Simulation summary

Compound & Symmetry & Method & Result \\
\hline
Au3IrI6 & P312 & HSE06 & calculated smallest direct gap 2.54 eV \\
Li$_{7}$ONTe & Ima2 & HSE06 & calculated smallest direct gap 3.75 eV; calculated band gap including spin-orbit coupling 3.67 eV \\